Computed values

Calculations on an O atom (bonded to 3 In; 2.18 Å from the defect) at interstitial H (charge +1; as a hydroxyl; nearest metals Ga at 2.4 Å, In at 2.6 Å, Ga at 2.6 Å, In at 2.9 Å and In at 2.9 Å) in amorphous In-Ga-Zn-O (In:Ga:Zn = 3:1:1) with r2SCAN (remark: such values missed their lab check; a learned potential made the glass) yield a ¹⁷O quadrupole coupling C_Q (eQV_zz/h) of 3.62 MHz and an electric field gradient asymmetry parameter of 0.32.
Calculations on the etch step (*N)2HfF2 + HF(g) → (*N)HfF3 + *NH (HF breaking the Hf-N back bond; once the site has reacted with 1 HF; Hf in place of the reacting Si atom; the site also has a dative bond to *NH; the site also has a dative bond to *NH2) on (0001) surface of β-Si<sub>3</sub>N<sub>4</sub> terminated by NH<sub>2</sub> (6.0 nm⁻²) and NH (6.0 nm⁻²) (1.50 nm² slab model) with HSE06-D3(BJ)//r2SCAN+rVV10 (remark: not checked against measurements; other bonds change too) yield a relative energy of the product at the best site found (separated reactants as zero) of -1.35 eV.
With HISS, we obtain for interstitial oxygen near the interface between amorphous HfO<sub>2</sub> and the underlying amorphous In<sub>2</sub>O<sub>3</sub> (2.9 Å into the amorphous In2O3 from interface 2, bonded to 1 Hf + 2 In at charge +1, bonded to 4 In at charge -2, Fermi level at the VBM of amorphous In2O3, against O2 molecules) (remark: one site in one model; the defect moves or rebonds away from this site; a charge may be bound only by the small cell; not checked against measurements) a formation energy (q = +1) of -1.09 eV.
Calculations on one W interstitial in carbon-doped oxide (SiCOH) with one in four bridges being CH<sub>2</sub> (average of the lowest-energy sites of the cells) with r2SCAN+rVV10 on r2SCAN geometries (remark: not checked against measurements; the glass is a bond-switching model; inside a band) yield a triple donor level (+2/+3) above E<sub>v</sub> of -0.54 eV.
Calculations on orthorhombic Ag-Sn compound Ag<sub>3</sub>Sn (Pmmn, No. 59) (D0a with b < c < a, tensile loading in the [001] direction, remaining five stress components at zero) with r2SCAN yield an E<sub>strain</sub> at tensile strain ε = 1% of 0.4 meV per atom, an E<sub>strain</sub> at tensile strain ε = 2.5% of 2.2 meV per atom, an E<sub>strain</sub> at tensile strain ε = 5% of 8.1 meV per atom, an E<sub>strain</sub> at tensile strain ε = 7.5% of 16.7 meV per atom, an E<sub>strain</sub> at tensile strain ε = 10% of 26.8 meV per atom and an E<sub>strain</sub> at tensile strain ε = 12.5% of 38.8 meV per atom.
Calculations on 4H-SiC (P63mc) with V on 1.56% of the Si sites (7.6×10²⁰ cm⁻³) (periodic array of neutral dopants, site beside 4 C (quasi-cubic), at the undoped r2SCAN lattice, site symmetry m, no spin-orbit coupling) with r2SCAN (remark: not checked against measurements; another form is close in energy, and other methods may prefer it; other states lie between the host-like edges) yield a calculated change in E<sub>g</sub> with doping (host-like valence edge to host-like conduction edge) of 0.002 eV.
With HSE06 (partly with r2SCAN force constants) + T-matrix, we obtain for interstitial Na in cubic InP (F-43m, No. 216) (q = +1) (remark: not checked against measurements; the defect's scattering is probably a little low; a charged defect's resonance can depend on the cell's size) a lowest resonant phonon-scattering frequency, sharp or broad, from the scattering phase shifts of 2.5 THz.
With r2SCAN, we obtain for a Zn atom (bonded to 5 O; 2.50 Å from the defect) at an O vacancy holding two H (charge +2; as one H on metal and a hydroxyl; the missing O was bonded to 2 Ga and 2 Zn; nearest metals Zn at 1.5 Å, Ga at 1.9 Å, Zn at 2.2 Å, Ga at 2.3 Å and Ga at 3.3 Å) in amorphous In-Ga-Zn-O (In:Ga:Zn = 1:3:2) (remark: not checked against measurements; a learned potential made the glass; without the cell's charged background, about 0.2 eV higher per unit of positive charge; with the core hole its sign may differ) a Zn 1s XPS binding energy shift (initial-state approximation) referenced to the mean of all Zn sites in the defect-free film of 0.04 eV and a Zn 1s binding energy shift without final-state effects, relative to the same atom in the absence of the defect of 0.01 eV.
Calculations on the aqueous cleavage of the Si-Si bond of Si(SiH3)F2-SiH3 (a cluster model of silicon) by F⁻ (2 further explicit waters, etchant at 1 mol/L, associative path) with PBE0-D3(BJ)/SMD//B3LYP-D4 (remark: this method missed its lab check; the change with temperature is unreliable) yield a base-10 logarithm of the per-bond Eyring rate in s⁻¹ at 80 °C and an etchant concentration of 1 mol L⁻¹ of 3.4.
With r2SCAN+rVV10, we obtain for monolayer SnSe2 on a polar monolayer of α-In2Se3-type In2Te3 (2×2 on √3×√3 cells, rotated by 30°, the polar layer strained to fit, the polar layer's dipole away from SnSe2, which lies on its sixfold side) (remark: not checked against measurements) an interlayer BE of 12.30 meV Å⁻², a vertical separation between the closest atomic planes of neighboring layers of 3.550 Å, a V(top vacuum) − V(bottom vacuum) of -1.009 V and a sheet density of electrons donated to SnSe<sub>2</sub> by the polar layer of 1.63 ×10¹² cm⁻².
With r2SCAN, we obtain for cubic Rh-Al compound RhAl (Pm-3m, No. 221) (under uniaxial tension along [111], all other stress components relaxed) (remark: past the first instability in r2SCAN) a true tensile stress at 17.5% strain of 22.7 GPa, a true tensile stress at 20% strain of 23.1 GPa, a true tensile stress at 22.5% strain of 23.3 GPa, a true tensile stress at 25% strain of 23.2 GPa, a true tensile stress at 27.5% strain of 23.0 GPa and a true tensile stress at 30% strain of 22.6 GPa.
Calculations on the oxidation of the silicon model compound SiH(SiH<sub>3</sub>)(OH)–H at the Si–H bond with AcOOH in water (explicit solvation by 3 extra waters, 1 molar etchant, oxidation in more than one elementary step) with ωB97M-V/SMD//B3LYP-D4 (remark: this method missed its lab check) yield a gas-phase electronic component of the free-energy barrier at 25 °C of 59.8 kJ/mol, a continuum solvation correction ΔΔG_solv to the free-energy barrier at 25 °C of -13.8 kJ/mol, a zero-point energy contribution to the Gibbs free energy of activation at 25 °C of 1.0 kJ/mol, a thermal enthalpy term in the activation free energy at 25 °C of -0.1 kJ/mol and a ΔG‡ − ΔH‡ at 25 °C (entropic term, −TΔS‡) of 51.2 kJ/mol.
With binary-encounter-Bethe (BEB) theory on G0W0 levels//ωB97X-D3(BJ), we obtain for gaseous SeBr (name: selenium monobromide) (remark: this method missed its lab check) a maximum of the total ionization cross section σ<sub>ion</sub>(E) for electron collisions of 8.80 Å².
With r2SCAN, we obtain for a pair made of a substitutional Cu impurity at the Ga site and a substitutional Se impurity at the As site in ZB GaAs (charge -1, atom: Se with 1 Cu at 2.46 Å and 3 Ga at 2.50 Å, part of the defect) a net Bader charge on Se in the ground state of -0.70 e.
Calculations on an O atom (neighbours Ga at 1.77 Å (which has 3 O), Ga at 1.83 Å (4 O), Zn at 2.08 Å (5 O); 3.12 Å from the defect) at an O vacancy (charge +2; the missing O was bonded to 1 In, 1 Ga and 1 Zn; nearest metals In at 2.1 Å, Ga at 2.4 Å, Zn at 2.7 Å, Ga at 3.6 Å and Ga at 3.7 Å) in a-InGaZnO<sub>4</sub> obtained at a quenching rate of 3 K ps⁻¹ (convolved with a 1 eV broadening function, energies calibrated on the observed peak of ZnO) with r2SCAN with half a core hole (remark: such values missed their lab check; a learned potential made the glass; includes a lasting rearrangement of the glass) yield an O K-edge onset energy (σ = 0.25 Mb) of 531.44 eV, a centroid energy of the O K-edge absorption spectrum between 528 and 548 eV of 539.18 eV, an O K-edge XAS peak position (1st of 3 peaks) of 537.9 eV, an O K-edge photoabsorption peak location (no. 2 of 3) of 543.2 eV and an O K-edge XANES peak position (peak 3 of 3) of 545.4 eV.
Calculations on the (110) twin boundary in monoclinic HfO<sub>2</sub> with Y substituted on a Hf site (charge -1, GB area of 1.15 nm² per solute atom) with PBEsol (remark: not checked against measurements; no finite-size charge correction) yield a ΔE<sub>seg</sub> for the lowest-energy segregation site, bulk HfO<sub>2</sub> substitutional reference (negative = attractive) of -0.54 eV.
With r2SCAN, we obtain for the recoil ejection of SiCl from the surface of Si<sub>0.5</sub>Ge<sub>0.5</sub> (100) (2×1) dimer-reconstructed surface, one H per dimer atom, partly Cl-substituted (0.8 Cl/nm² in place of H) (T = 0 K, supercell area 1.22 nm², outward normal recoil of the whole SiCl species, with its Si atom 1.94 Å deeper than the topmost atom and 3 Si–Ge bonds to the surface) (remark: not checked against measurements) a neutral SiCl removal energy at frozen geometry of 5.85 eV.
Calculations on C_Si near the SiO<sub>2</sub>/4H-SiC heterointerface, model 3 with both polar faces (5.1 Å into the amorphous SiO2 from interface 1, the Si face, (0001), of 4H-SiC against SiO2, at a site bonded to 4 O, Fermi level at the VBM of 4H-SiC, against graphite and Si) with HSE06 (remark: one site in one model; not checked against measurements) yield a formation energy (q = 0) of 7.37 eV and a formation energy (q = -1) of 10.81 eV.
Calculations on the reaction Co(Me-amd)2* → Co(CH3NC(CH2)NCH3)(Me-amd)* + H* on Si-terminated CoSi2(111) precovered with 8.1 H per nm² (1.49 nm² cell, Me-amd: N,N'-dimethylacetamidinate) with r2SCAN+rVV10//rev-vdW-DF2 (remark: the same calculation in rev-vdW-DF2 missed its lab check on clean surfaces' barriers; it may split as it lands; the layer has a lower arrangement that the search missed; may be bound too weakly, as this method favours another spin) yield an activation energy (E<sub>a</sub>) relative to the adsorbed reactant state of 1.46 eV.
Calculations on a pair made of a substitutional F impurity at the N site and a substitutional Mn impurity at the Ga site in wurtzite GaN (P6<sub>3</sub>mc, No. 186) (charge +1, spin 5/2, about Cs symmetry, nucleus: Mn with 3 N at 2.02 to 2.03 Å and 1 F at 2.29 Å, part of the defect and with the most spin) with DD-PBE0 on HSE06 geometries (remark: transition-metal guests' couplings missed their lab check; the orbital term is left out, and may be large) yield an A<sub>iso</sub>(⁵⁵Mn) of -54.3 MHz and a ⁵⁵Mn anisotropic hyperfine coupling b (A∥ = a + 2b) of -4.61 MHz.
Calculations on a Ga atom (with a share of the trapped electrons; neighbours O at 1.86, 1.89 and 1.95 Å; nearest metal Zn at 2.71 Å; 1.67 Å from the defect) at an O vacancy (charge 0; the missing O was bonded to 2 In, 1 Ga and 1 Zn; nearest metals Zn at 1.5 Å, Ga at 1.7 Å, In at 2.2 Å, In at 2.7 Å and In at 3.2 Å) in amorphous In-Ga-Zn-O (In:Ga:Zn = 3:2:1) with r2SCAN (remark: not checked against measurements; a learned potential made the glass; with the core hole its sign may differ) yield a Ga 1s XPS binding energy shift (initial-state approximation) referenced to the mean of all Ga sites in the defect-free film of 0.20 eV and a Ga 1s binding energy shift without final-state effects, relative to the same atom in the absence of the defect of 0.19 eV.
Calculations on a substitutional Na impurity at the Mg site in periclase (MgO) (charge 0, spin 1/2, about Cs symmetry, nucleus: Na with 6 O at 2.17 to 2.23 Å, part of the defect, 2.23 Å from the atom with the most spin) with HSE06 (remark: HSE06, which gave the structure, may spread the hole too far; its structure isn't quite that of the measured centre; the isotropic part lacks core polarization) yield a ²³Na Fermi contact term of -17.3 MHz and a ²³Na axial hyperfine parameter b (with A∥ = a + 2b) of 3.44 MHz.
Calculations on aqueous Si–N hydrolysis of the SiF<sub>3</sub>-NHSiH<sub>3</sub> cluster model of SiN_x with water as the attacking species (associative mechanism, in pure water, 2 extra water molecules treated explicitly) with ωB97M-V/C-PCM//B3LYP-D4 (remark: this method missed its lab check; the change with temperature is unreliable; ωB97M-V's Si-N barriers are far below those from measured etch rates) yield a log10 of the Eyring rate constant per bond (s⁻¹) in pure water at 80 °C of 4.4 and a log10 of the Eyring rate constant per bond (s⁻¹) in pure water at 160 °C of 4.5.
With rev-vdW-DF2, we obtain for the reaction Ru(hfac)2(CO)2* → Ru(hfac)(CO)2* + hfac* on Ru(0001) precovered with 3.8 NH per nm² (1.59 nm² cell, hfac: hexafluoroacetylacetonate) (remark: DFT didn't follow the whole path) a Ru-O separation at the saddle point for the dissociating bond of 2.31 Å, an abs(ν<sub>imag</sub>) at the TS, rigid slab of 86 cm⁻¹, a Bader charge on the adsorbate in the transition state (net) of -2.04 e and a zero-point vibrational energy correction to the forward reaction barrier of -0.07 eV.